DFT results

formula	space group	system	method	remark	highest phonon wavenumber at q = 0 (without LO–TO splitting) [cm⁻¹]
orthorhombic InOF	#70	shear strain of +6.75% between the [100] and [010] directions	vdW-DF-C09	without LO-TO splitting	624
tetragonal ordered Zr0.5Hf0.5O2	#115	biaxially strained by -1% in the (001) plane	PET-OMat-S (machine-learned potential)	without LO-TO splitting	661
GeSe	-	freestanding sheet	AM05	without LO-TO splitting	239
ZrGa2-type TiAl2	-	biaxially strained by -3.6% in the (001) plane	PET-OMAD-S (machine-learned potential)	without LO-TO splitting	380